formula  system  functional  remark  bond length averaged over the stretching bonds [angstrom]  longitudinal Cartesian force constant between the bonded atoms [eV/Å²]  hydrogen-bonding distance r(H···O) [angstrom]
amorphous SiO2 with 4.1 OH per nm²  band of the O-H stretch of hydrogen-bonded OH bonded to Si (the lower in wavenumber of 2 such; one mode per cell) at the reacting site before the step O-H* + Si(nPr)(OMe)3 → O-Si(OMe)3* + C3H8, 1.5 nm² cell  r²SCAN+rVV10  one small patch, and a learned potential made the glass  0.978  41.0  1.68